Calculated properties

crystal, space group, system, method, net μ_spin per cell [Bohr magnetons], maximum local spin moment [Bohr magnetons]
F3O3TeTl3, R3, "Cd on the Tl site (CdTl) (next to 3 F and 3 O), substitution level 1/9", r²SCAN, 1, 0.228
layered LiNbO2, -, "Ir on the Li site (IrLi), 12.5% Ir substitution", TM, 2, 1.552
beta-InSe, P63/mmc, "Mo substituting for Se, 1 in 16", r2SCAN+rVV10, 2, 1.734
RaPdO2, Cmcm, "P substituting for O, 1 in 16", r2SCAN+D3(BJ), 1, 0.363